Simulation summary

Within optB88-vdW on rev-vdW-DF2 geometries, an ordered monolayer of the amine C8H19N (R-NH2 → RNH2*, R = octyl) on bare CoSi2(111), ending in a Si-Co-Si trilayer (coverage 5.47 molecules nm⁻², 2 per surface cell) (remark: not checked against measurements; not every molecule is bonded to the surface) is found to have a SAM formation energy per molecule vs the unfunctionalized surface and gas-phase precursor (negative if exothermic) of -1.14 eV.
An ordered monolayer of the carboxylic acid C3H6O2 (R-COOH → RCOO* + H*, R = ethyl, H* on a surface anion) on adsorbate-free rutile-type TiO2(110) (coverage 2.61 molecules nm⁻², 1 per surface cell) was studied in rev-vdW-DF2 (remark: not checked against measurements; sensitive to the slab's thickness), where its SAM formation energy per molecule vs the unfunctionalized surface and gas-phase precursor (negative if exothermic) equals -1.83 eV and its energy change per unit area on reaction of the gas with the uncoated surface (negative if energy is released) equals -4.8 eV/nm².
Within rev-vdW-DF2, an ordered monolayer of the silanetriol C11H27NO3Si (O-H* + R-Si(OH)3 → O-Si(OH)2R* + H2O, R = 11-aminoundecyl) on 4H-SiC(0001), with one OH on each top Si atom (4.07 molecules per nm², 1 per cell) (remark: not checked against measurements; on the hexagonally stacked one of this polytype's two terraces; the silanes aren't cross-linked) is found to have a SAM formation energy per molecule vs the unfunctionalized surface and gas-phase precursor (negative if exothermic) of -1.34 eV and an energy change per unit area on reaction of the gas with the uncoated surface (negative if energy is released) of -5.5 eV/nm².
Within r2SCAN+rVV10 on rev-vdW-DF2 geometries, an ordered monolayer of the alcohol C12H26O (R-OH → RO* + ½ H2, R = dodecyl) on bare Au(111) surface (coverage 4.58 molecules nm⁻², 1 per surface cell) (remark: not checked against measurements; without the herringbone reconstruction) is found to have a SAM formation energy per molecule vs the unfunctionalized surface and gas-phase precursor (negative if exothermic) of -0.19 eV and a work function Φ of the uncoated substrate of 5.25 eV.
Within rev-vdW-DF2, an ordered monolayer of the phosphonic acid C11H25O4P (R-PO(OH)2 → RPO3H* + ½ H2, R = 11-hydroxyundecyl) on bare Pt(111) surface (coverage 4.28 molecules nm⁻², 2 per surface cell) (remark: not checked against measurements) is found to have a SAM formation energy per molecule vs the unfunctionalized surface and gas-phase precursor (negative if exothermic) of -1.77 eV, an energy change per unit area on reaction of the gas with the uncoated surface (negative if energy is released) of -7.6 eV/nm² and a work function Φ of the uncoated substrate of 5.99 eV.
An ordered monolayer of the carboxylic acid C12H25NO2 (R-COOH → RCOO* + H*, R = 11-aminoundecyl, H* on a surface anion) on bare (0001)-oriented α-Al2O3 substrate (coverage 5.11 molecules nm⁻², 1 per surface cell) was studied in r2SCAN+rVV10 on rev-vdW-DF2 geometries (remark: not checked against measurements), where its SAM formation energy per molecule vs the unfunctionalized surface and gas-phase precursor (negative if exothermic) equals -3.22 eV.
Within optB88-vdW on rev-vdW-DF2 geometries, an ordered monolayer of the carboxylic acid C13H26O2 (R-COOH → RCOO* + ½ H2, R = dodecyl) on bare Cu(110) surface (coverage 3.72 molecules nm⁻², 1 per surface cell) (remark: not checked against measurements; a thicker slab binds a little more weakly) is found to have a SAM formation energy per molecule vs the unfunctionalized surface and gas-phase precursor (negative if exothermic) of -2.54 eV.
Within r2SCAN+rVV10 on rev-vdW-DF2 geometries, an ordered monolayer of the sulfonic acid C18H38O3S (R-SO3H → RSO3* + ½ H2, R = octadecyl) on bare Al(111) surface (coverage 4.15 molecules nm⁻², 2 per surface cell) (remark: not checked against measurements; a thicker slab binds a little more weakly) is found to have a SAM formation energy per molecule vs the unfunctionalized surface and gas-phase precursor (negative if exothermic) of -3.55 eV.
Within BEEF-vdW on rev-vdW-DF2 geometries, an ordered monolayer of the carboxylic acid C12H25NO2 (R-COOH → RCOO* + ½ H2, R = 11-aminoundecyl) on bare Ag(111) surface (coverage 4.63 molecules nm⁻², 1 per surface cell) (remark: not checked against measurements) is found to have a SAM formation energy per molecule vs the unfunctionalized surface and gas-phase precursor (negative if exothermic) of -0.75 eV and a work function Φ of the uncoated substrate of 4.65 eV.
An ordered monolayer of the thiol C6H6S (R-SH → RS* + H*, R = phenyl, H* on a surface anion) on bare AlN(10-10) (2.59 molecules per nm², 2 per cell) was studied in BEEF-vdW on rev-vdW-DF2 geometries (remark: not checked against measurements), where its SAM formation energy per molecule vs the unfunctionalized surface and gas-phase precursor (negative if exothermic) equals -3.00 eV.
Within optB88-vdW on rev-vdW-DF2 geometries, an ordered monolayer of the carboxylic acid C7HF5O2 (R-COOH → RCOO* + ½ H2, R = pentafluorophenyl) on bare Co(0001) (3.17 molecules per nm², 2 per cell) (remark: not checked against measurements) is found to have a SAM formation energy per molecule vs the unfunctionalized surface and gas-phase precursor (negative if exothermic) of -1.70 eV.
Within rev-vdW-DF2, an ordered monolayer of the phosphonic acid C11H26NO3P (R-PO(OH)2 → RPO3H* + H*, R = 11-aminoundecyl, H* on a surface anion) on adsorbate-free rutile-type SnO2(110) (coverage 3.11 molecules nm⁻², 2 per surface cell) (remark: not checked against measurements; sensitive to the slab's thickness; a proton has passed between the heads, so the equation gives their average form) is found to have a SAM formation energy per molecule vs the unfunctionalized surface and gas-phase precursor (negative if exothermic) of -4.19 eV and an energy change per unit area on reaction of the gas with the uncoated surface (negative if energy is released) of -13.0 eV/nm².